Relaxed structures from a DFT study of Pt on Ge's site at the Lomer edge dislocation in Ge (Fd-3m)

They can include metastable forms and reference structures, such as a clean host or a free molecule. Learned potentials proposed many of the starting structures, and made any amorphous part.

The defect in the dipole's cell (Ge559Pt), relaxed in r2SCAN:
560
Lattice="19.962 -20.1924 -2.0262 19.9653 20.1924 1.9898 0 0 16.0607" pbc="T T T"
Ge 30.619 -4.761 -0.246
Ge 26.414 -4.934 -0.062
Ge 34.81 -4.942 -0.062
Ge 20.053 -18.034 -0.021
Ge 22.155 -16.59 -0.023
Ge 18.18 -16.539 -0.017
Ge 20.502 -12.267 -0.022
Ge 24.505 -12.272 -0.025
Ge 16.6 -12.21 -0.019
Ge 12.662 -12.088 -0.015
Ge 10.646 -10.769 -0.009
Ge 14.672 -10.768 -0.014
Ge 18.572 -10.789 -0.019
Ge 22.508 -10.814 -0.026
Ge 26.568 -10.847 -0.027
Ge 8.64 -6.778 -0.006
Ge 12.637 -6.778 -0.011
Ge 16.519 -6.61 -0.015
Ge 20.401 -6.482 -0.024
Ge 24.442 -6.433 -0.032
Ge 28.574 -6.298 -0.044
Ge 32.652 -6.304 -0.037
Ge 10.64 -5.483 -0.007
Ge 6.774 -5.272 -0.007
Ge 14.507 -5.27 -0.009
Ge 18.359 -5.053 -0.019
Ge 22.344 -5.022 -0.028
Ge 9.392 -1.316 -0.009
Ge 11.884 -1.317 -0.005
Ge 5.635 -0.824 -0.004
Ge 15.641 -0.823 -0.013
Ge 1.608 -0.743 -0.004
Ge 19.677 -0.741 -0.019
Ge 23.726 -0.677 -0.031
Ge 37.497 -0.679 -0.043
Ge 30.617 -3.225 1.864
Ge 28.253 -1.946 1.941
Ge 32.978 -1.946 1.942
Ge 19.677 -19.443 1.985
Ge 22.34 -15.157 1.985
Ge 18.37 -15.127 1.989
Ge 20.404 -13.691 1.987
Ge 24.426 -13.737 1.983
Ge 16.528 -13.58 1.99
Ge 10.64 -9.432 1.998
Ge 14.665 -9.428 1.992
Ge 18.571 -9.394 1.988
Ge 22.512 -9.359 1.98
Ge 26.575 -9.341 1.979
Ge 30.61 -9.332 1.979
Ge 8.626 -8.111 2.002
Ge 12.66 -8.11 1.998
Ge 16.596 -7.981 1.994
Ge 20.5 -7.911 1.985
Ge 24.511 -7.906 1.975
Ge 28.585 -7.823 1.963
Ge 10.638 -4.18 1.999
Ge 6.862 -3.909 2.001
Ge 14.414 -3.908 1.997
Ge 18.168 -3.635 1.987
Ge 22.163 -3.587 1.979
Ge 26.29 -3.486 1.96
Ge 34.937 -3.492 1.959
Ge 8.865 -2.606 1.999
Ge 12.412 -2.606 2.003
Ge 5.185 -2.222 2.003
Ge 16.094 -2.219 1.995
Ge 20.054 -2.15 1.989
Ge 24.087 -2.101 1.975
Ge 37.136 -2.104 1.962
Ge 8.273 1.969 2.002
Ge 13.007 1.969 1.998
Ge 4.109 2.112 2.004
Ge 17.177 2.109 1.994
Ge 21.201 2.155 1.989
Ge 25.146 2.221 1.98
Ge 36.083 2.228 1.968
Ge 28.84 2.595 1.958
Ge 32.391 2.595 1.959
Ge 10.639 3.241 1.999
Ge 6.303 3.496 2.001
Ge 14.979 3.493 1.999
Ge 19.096 3.597 1.996
Ge 23.083 3.646 1.995
Ge 26.839 3.901 1.981
Ge 34.393 3.904 1.973
Ge 30.616 4.169 1.972
Ge 8.622 7.83 1.999
Ge 12.668 7.828 1.998
Ge 16.748 7.916 1.998
Ge 20.752 7.919 1.993
Ge 24.654 7.978 1.985
Ge 28.591 8.102 1.981
Ge 10.645 9.34 1.995
Ge 14.683 9.342 1.998
Ge 18.745 9.371 1.995
Ge 22.683 9.397 1.988
Ge 26.585 9.422 1.986
Ge 24.728 13.579 1.986
Ge 20.852 13.703 1.991
Ge 16.818 13.752 1.993
Ge 22.892 15.133 1.986
Ge 18.914 15.164 1.986
Ge 30.611 -4.776 3.935
Ge 20.047 -18.039 3.994
Ge 22.15 -16.593 3.991
Ge 18.173 -16.547 3.993
Ge 20.504 -12.263 3.993
Ge 24.505 -12.27 3.991
Ge 16.599 -12.209 3.997
Ge 12.66 -12.091 4.001
Ge 10.646 -10.769 4.007
Ge 14.67 -10.769 4.002
Ge 18.571 -10.789 3.997
Ge 22.509 -10.81 3.99
Ge 26.571 -10.842 3.987
Ge 8.639 -6.778 4.009
Ge 12.638 -6.777 4.004
Ge 16.521 -6.608 3.999
Ge 20.404 -6.482 3.991
Ge 24.441 -6.44 3.985
Ge 28.564 -6.309 3.974
Ge 32.659 -6.311 3.975
Ge 10.639 -5.482 4.008
Ge 6.772 -5.272 4.008
Ge 14.508 -5.27 4.006
Ge 18.362 -5.053 3.997
Ge 22.348 -5.022 3.989
Ge 26.413 -4.943 3.977
Ge 34.81 -4.947 3.974
Ge 9.391 -1.317 4.006
Ge 11.884 -1.317 4.01
Ge 5.631 -0.825 4.011
Ge 15.645 -0.824 4.002
Ge 1.601 -0.747 4.011
Ge 19.684 -0.745 3.996
Ge 23.735 -0.691 3.987
Ge 37.487 -0.693 3.974
Ge 27.845 -0.555 3.971
Ge 33.386 -0.555 3.972
Ge 7.859 0.552 4.009
Ge 13.418 0.552 4.005
Ge 3.756 0.693 4.011
Ge 17.526 0.691 4.003
Ge 21.578 0.747 3.997
Ge 25.616 0.829 3.988
Ge 35.615 0.832 3.975
Ge 29.369 1.322 3.977
Ge 31.864 1.322 3.979
Ge 10.643 4.777 4.007
Ge 6.438 4.958 4.008
Ge 14.849 4.955 4.006
Ge 18.911 5.03 4.003
Ge 22.886 5.057 4
Ge 26.742 5.265 3.986
Ge 34.482 5.268 3.979
Ge 30.613 5.473 3.979
Ge 8.592 6.311 4.006
Ge 12.693 6.309 4.006
Ge 16.822 6.451 4.006
Ge 20.851 6.493 4.003
Ge 24.732 6.607 3.994
Ge 28.616 6.77 3.989
Ge 32.614 6.772 3.983
Ge 14.683 10.846 4.006
Ge 18.744 10.825 4.001
Ge 22.682 10.792 3.996
Ge 26.582 10.762 3.993
Ge 24.656 12.207 3.993
Ge 16.746 12.279 3.997
Ge 20.755 12.274 3.996
Ge 12.674 12.364 3.992
Ge 19.092 16.599 3.994
Ge 23.077 16.551 3.995
Ge 21.199 18.039 3.992
Ge 19.677 -19.444 6.003
Ge 22.337 -15.159 5.999
Ge 18.368 -15.128 5.998
Ge 20.403 -13.692 5.997
Ge 24.425 -13.738 5.996
Ge 16.527 -13.58 6.006
Ge 10.64 -9.431 6.013
Ge 14.666 -9.426 6.006
Ge 18.572 -9.393 6.003
Ge 22.513 -9.358 5.997
Ge 26.578 -9.337 5.995
Ge 30.609 -9.334 5.994
Ge 8.625 -8.111 6.017
Ge 12.659 -8.109 6.013
Ge 16.596 -7.98 6.009
Ge 20.5 -7.91 6.001
Ge 24.512 -7.906 5.996
Ge 28.591 -7.816 5.994
Ge 10.638 -4.18 6.015
Ge 6.862 -3.909 6.016
Ge 14.414 -3.908 6.012
Ge 18.169 -3.636 6.003
Ge 22.163 -3.591 5.998
Ge 26.284 -3.491 5.994
Ge 34.942 -3.496 5.992
Ge 30.616 -3.241 5.996
Ge 8.865 -2.606 6.014
Ge 12.412 -2.606 6.018
Ge 5.184 -2.223 6.018
Ge 16.095 -2.22 6.011
Ge 20.055 -2.151 6.007
Ge 24.085 -2.103 6
Ge 37.138 -2.106 5.986
Ge 28.251 -1.959 5.994
Ge 32.977 -1.96 5.993
Ge 8.271 1.969 6.016
Ge 13.008 1.968 6.012
Ge 4.105 2.11 6.019
Ge 17.179 2.109 6.009
Ge 21.205 2.151 6.005
Ge 25.161 2.216 5.998
Ge 36.066 2.221 5.986
Ge 28.842 2.604 5.989
Ge 32.389 2.604 5.992
Ge 10.638 3.239 6.014
Ge 6.3 3.495 6.015
Ge 14.981 3.492 6.014
Ge 19.1 3.595 6.011
Ge 23.089 3.639 6.007
Ge 26.84 3.908 5.997
Ge 34.391 3.91 5.99
Ge 30.616 4.179 5.994
Ge 8.621 7.83 6.014
Ge 12.669 7.827 6.014
Ge 16.747 7.917 6.014
Ge 20.751 7.921 6.007
Ge 24.655 7.978 6.001
Ge 28.593 8.1 5.996
Ge 10.645 9.338 6.011
Ge 14.681 9.345 6.013
Ge 18.743 9.373 6.009
Ge 22.683 9.397 6.003
Ge 26.587 9.42 6.001
Ge 24.726 13.58 6.001
Ge 16.818 13.744 6.007
Ge 20.849 13.702 6.005
Ge 22.888 15.133 6.002
Ge 18.909 15.164 6.002
Ge 20.051 -18.036 8.01
Ge 22.153 -16.591 8.006
Ge 18.178 -16.54 8.005
Ge 20.501 -12.266 8.006
Ge 24.504 -12.27 8.002
Ge 16.599 -12.209 8.013
Ge 12.661 -12.088 8.016
Ge 10.646 -10.769 8.022
Ge 14.671 -10.768 8.015
Ge 18.571 -10.789 8.011
Ge 22.507 -10.813 8.004
Ge 26.57 -10.844 8.002
Ge 8.639 -6.778 8.024
Ge 12.637 -6.777 8.019
Ge 16.52 -6.609 8.014
Ge 20.403 -6.482 8.008
Ge 24.44 -6.441 8.006
Ge 28.564 -6.309 8.015
Ge 32.66 -6.311 8.016
Ge 10.639 -5.482 8.023
Ge 6.772 -5.272 8.024
Ge 14.508 -5.27 8.021
Ge 18.361 -5.053 8.013
Ge 22.347 -5.022 8.011
Ge 26.412 -4.943 8.013
Ge 34.809 -4.948 8.01
Ge 9.391 -1.316 8.022
Ge 11.884 -1.317 8.025
Ge 5.631 -0.825 8.026
Ge 15.645 -0.824 8.017
Ge 1.6 -0.747 8.028
Ge 19.683 -0.745 8.014
Ge 23.735 -0.691 8.011
Ge 37.487 -0.693 7.997
Ge 27.844 -0.555 8.013
Ge 33.385 -0.556 8.014
Ge 7.859 0.552 8.024
Ge 13.417 0.552 8.02
Ge 3.756 0.693 8.027
Ge 17.526 0.691 8.018
Ge 21.578 0.747 8.015
Ge 25.615 0.83 8.012
Ge 35.615 0.831 7.999
Ge 29.369 1.323 8.002
Ge 31.863 1.322 8.004
Ge 10.642 4.776 8.021
Ge 6.436 4.958 8.023
Ge 14.849 4.955 8.02
Ge 18.911 5.03 8.017
Ge 22.885 5.058 8.01
Ge 26.742 5.265 8.007
Ge 34.482 5.268 8
Ge 30.612 5.473 8.006
Ge 8.592 6.31 8.021
Ge 12.693 6.307 8.02
Ge 16.823 6.449 8.019
Ge 20.85 6.493 8.013
Ge 24.731 6.607 8.01
Ge 28.615 6.77 8.007
Ge 32.613 6.771 8.001
Ge 18.743 10.825 8.017
Ge 22.681 10.792 8.011
Ge 26.582 10.762 8.008
Ge 14.678 10.851 8.02
Ge 24.655 12.207 8.008
Ge 16.744 12.28 8.018
Ge 20.752 12.275 8.013
Ge 12.665 12.374 8.021
Ge 23.075 16.55 8.011
Ge 19.092 16.595 8.013
Ge 21.198 18.038 8.009
Ge 30.612 -4.776 8.058
Ge 19.683 -19.442 10.018
Ge 22.34 -15.157 10.014
Ge 18.369 -15.128 10.015
Ge 20.403 -13.693 10.013
Ge 24.427 -13.737 10.01
Ge 16.527 -13.581 10.021
Ge 10.64 -9.432 10.028
Ge 14.665 -9.427 10.022
Ge 18.57 -9.395 10.018
Ge 22.51 -9.361 10.012
Ge 26.573 -9.343 10.01
Ge 30.608 -9.332 10.011
Ge 8.625 -8.111 10.032
Ge 12.659 -8.11 10.028
Ge 16.596 -7.981 10.024
Ge 20.498 -7.911 10.016
Ge 24.509 -7.909 10.016
Ge 28.581 -7.826 10.024
Ge 10.638 -4.18 10.03
Ge 6.862 -3.909 10.031
Ge 14.413 -3.908 10.027
Ge 18.167 -3.636 10.019
Ge 22.162 -3.587 10.018
Ge 26.289 -3.487 10.027
Ge 34.937 -3.493 10.025
Ge 8.865 -2.606 10.029
Ge 12.411 -2.606 10.034
Ge 5.185 -2.222 10.034
Ge 16.093 -2.219 10.026
Ge 20.053 -2.15 10.024
Ge 24.087 -2.101 10.025
Ge 37.136 -2.105 10.01
Ge 28.251 -1.943 10.046
Ge 32.977 -1.948 10.046
Ge 8.272 1.969 10.032
Ge 13.007 1.969 10.027
Ge 4.107 2.111 10.034
Ge 17.176 2.109 10.024
Ge 21.2 2.155 10.02
Ge 25.144 2.224 10.016
Ge 36.08 2.226 10.005
Ge 28.839 2.595 10.021
Ge 32.391 2.595 10.024
Ge 10.638 3.24 10.028
Ge 6.302 3.496 10.03
Ge 14.979 3.492 10.028
Ge 19.097 3.596 10.025
Ge 23.081 3.647 10.017
Ge 26.838 3.902 10.015
Ge 34.393 3.903 10.007
Ge 30.616 4.169 10.015
Ge 8.62 7.83 10.028
Ge 12.669 7.827 10.027
Ge 16.746 7.917 10.025
Ge 20.752 7.918 10.022
Ge 24.654 7.978 10.017
Ge 28.591 8.102 10.012
Ge 10.644 9.338 10.03
Ge 14.68 9.346 10.028
Ge 18.744 9.372 10.025
Ge 22.682 9.397 10.018
Ge 26.585 9.421 10.016
Ge 24.726 13.579 10.016
Ge 16.819 13.744 10.028
Ge 20.849 13.702 10.022
Ge 22.889 15.133 10.018
Ge 18.909 15.164 10.024
Ge 30.615 -3.224 10.128
Ge 20.052 -18.033 12.025
Ge 22.155 -16.591 12.021
Ge 18.177 -16.541 12.023
Ge 20.502 -12.267 12.023
Ge 24.504 -12.272 12.018
Ge 16.6 -12.21 12.027
Ge 12.661 -12.089 12.031
Ge 10.646 -10.769 12.037
Ge 14.671 -10.768 12.031
Ge 18.571 -10.789 12.027
Ge 22.507 -10.814 12.02
Ge 26.568 -10.848 12.017
Ge 8.639 -6.778 12.039
Ge 12.637 -6.778 12.034
Ge 16.518 -6.609 12.029
Ge 20.4 -6.482 12.022
Ge 24.439 -6.435 12.02
Ge 28.571 -6.301 12.028
Ge 32.649 -6.299 12.034
Ge 10.639 -5.483 12.038
Ge 6.773 -5.272 12.039
Ge 14.507 -5.27 12.036
Ge 18.359 -5.053 12.029
Ge 22.342 -5.023 12.027
Ge 26.411 -4.939 12.049
Ge 34.809 -4.94 12.048
Ge 9.391 -1.317 12.037
Ge 11.884 -1.317 12.041
Ge 5.634 -0.825 12.041
Ge 15.64 -0.823 12.032
Ge 1.606 -0.744 12.043
Ge 19.676 -0.742 12.029
Ge 23.725 -0.676 12.027
Ge 37.496 -0.682 12.016
Ge 7.861 0.553 12.04
Ge 13.415 0.553 12.035
Ge 3.76 0.694 12.042
Ge 17.521 0.692 12.033
Ge 21.57 0.749 12.028
Ge 25.612 0.84 12.019
Ge 35.618 0.837 12.008
Ge 29.364 1.289 12.02
Ge 31.865 1.286 12.022
Ge 10.642 4.776 12.036
Ge 6.438 4.958 12.037
Ge 14.848 4.955 12.035
Ge 18.91 5.03 12.031
Ge 22.886 5.057 12.027
Ge 26.742 5.263 12.022
Ge 34.483 5.266 12.014
Ge 30.613 5.477 12.017
Ge 8.592 6.311 12.036
Ge 12.693 6.309 12.035
Ge 16.822 6.45 12.033
Ge 20.851 6.492 12.03
Ge 24.731 6.606 12.025
Ge 28.614 6.771 12.021
Ge 32.615 6.772 12.014
Ge 14.681 10.847 12.036
Ge 18.744 10.824 12.033
Ge 22.681 10.792 12.026
Ge 26.582 10.762 12.023
Ge 24.655 12.208 12.023
Ge 16.745 12.279 12.039
Ge 20.754 12.274 12.029
Ge 19.092 16.598 12.033
Ge 23.077 16.551 12.027
Ge 21.199 18.039 12.026
Ge 27.803 -0.569 12.074
Ge 33.418 -0.574 12.079
Ge 12.67 12.368 12.054
Ge 30.606 -4.757 12.242
Ge 19.685 -19.441 14.033
Ge 22.341 -15.157 14.03
Ge 18.37 -15.128 14.032
Ge 20.403 -13.693 14.03
Ge 24.427 -13.737 14.027
Ge 16.528 -13.581 14.035
Ge 10.64 -9.431 14.043
Ge 14.665 -9.427 14.037
Ge 18.571 -9.394 14.034
Ge 22.51 -9.36 14.027
Ge 26.569 -9.349 14.026
Ge 30.609 -9.327 14.025
Ge 8.625 -8.111 14.047
Ge 12.66 -8.109 14.043
Ge 16.596 -7.981 14.039
Ge 20.499 -7.911 14.031
Ge 24.508 -7.908 14.026
Ge 28.569 -7.831 14.024
Ge 10.638 -4.18 14.045
Ge 6.865 -3.909 14.047
Ge 14.411 -3.909 14.043
Ge 18.159 -3.635 14.033
Ge 22.146 -3.581 14.028
Ge 26.291 -3.416 14.02
Ge 34.935 -3.423 14.024
Pt 30.615 -3.135 14.029
Ge 8.867 -2.607 14.044
Ge 12.411 -2.606 14.049
Ge 5.19 -2.222 14.049
Ge 16.088 -2.219 14.041
Ge 20.041 -2.15 14.037
Ge 24.068 -2.104 14.029
Ge 37.155 -2.108 14.018
Ge 28.369 -2.033 14.014
Ge 32.863 -2.036 14.031
Ge 8.273 1.97 14.047
Ge 13.006 1.969 14.042
Ge 4.109 2.112 14.049
Ge 17.175 2.11 14.039
Ge 21.2 2.157 14.034
Ge 25.145 2.222 14.029
Ge 36.082 2.226 14.015
Ge 28.846 2.596 14.02
Ge 32.385 2.596 14.022
Ge 10.639 3.24 14.044
Ge 6.303 3.496 14.045
Ge 14.979 3.493 14.043
Ge 19.096 3.596 14.041
Ge 23.085 3.644 14.037
Ge 26.842 3.899 14.028
Ge 34.39 3.9 14.02
Ge 30.617 4.175 14.024
Ge 8.622 7.83 14.044
Ge 12.668 7.828 14.043
Ge 16.748 7.915 14.04
Ge 20.752 7.918 14.038
Ge 24.654 7.978 14.032
Ge 28.591 8.102 14.027
Ge 10.645 9.34 14.047
Ge 14.683 9.341 14.042
Ge 18.745 9.371 14.04
Ge 22.682 9.397 14.034
Ge 26.585 9.421 14.032
Ge 24.727 13.579 14.031
Ge 20.851 13.703 14.037
Ge 16.817 13.751 14.044
Ge 22.891 15.133 14.034
Ge 18.913 15.165 14.041
Ge 27.813 -0.575 15.965
Ge 33.425 -0.571 15.971
Ge 17.522 0.693 16.048
Ge 21.571 0.75 16.044
Ge 25.615 0.836 16.039
Ge 35.62 0.841 16.028
Ge 29.367 1.287 16.02
Ge 31.868 1.287 16.022
Ge 18.91 5.031 16.047
Ge 22.886 5.058 16.043
Ge 26.742 5.263 16.033
Ge 34.483 5.266 16.025
Ge 30.613 5.477 16.029
Ge 20.851 6.492 16.047
Ge 24.732 6.606 16.039
Ge 28.614 6.771 16.036
Ge 32.615 6.772 16.029
Ge 18.745 10.824 16.048
Ge 22.682 10.792 16.041
Ge 26.582 10.763 16.038
Ge 24.656 12.208 16.039
Ge 16.748 12.278 16.049
Ge 20.754 12.274 16.043
Ge 19.108 16.606 16.044
Ge 23.085 16.552 16.042
Ge 21.211 18.04 16.04
Ge 7.862 0.553 16.055
Ge 13.415 0.553 16.051
Ge 3.761 0.694 16.057
Ge 10.643 4.777 16.051
Ge 6.438 4.958 16.053
Ge 14.848 4.955 16.05
Ge 8.592 6.311 16.052
Ge 12.693 6.309 16.051
Ge 16.821 6.45 16.05
Ge 14.687 10.84 16.05
Ge 12.687 12.36 16.053
